Computed values

monoclinic zirconium oxide, substitutional beryllium on the zirconium site, charge -1, spin 1/2, about C1 symmetry, nucleus: Zr with 7 O at 2.05 to 2.21 Å, 2.2 Å from the atom with the most spin
functional: PBEsol on HSE06 geometries
remark: this charge is never the stable one; the isotropic part is numerically unsure by about 3 MHz; the isotropic part lacks core polarization
isotropic component of the ⁹¹Zr hyperfine tensor: 11.3 MHz